Simulation summary

Within HSE06 hybrid DFT, Cu₆Pt₅Ni₃Co₂ (No. 1) is found to have a net magnetic moment of 0.52 μB per atom.
Within r2SCAN meta-GGA, a (10-10)-oriented Ga₃NiCo₂ surface (No. 164) (10.5 Å thick layer) is found to have a density of states within about 0.2 eV of the Fermi level of 0.460 states/eV per atom, a spin polarisation near the Fermi level of -1.53 % and a largest spin moment on one atom of 1.438 μB.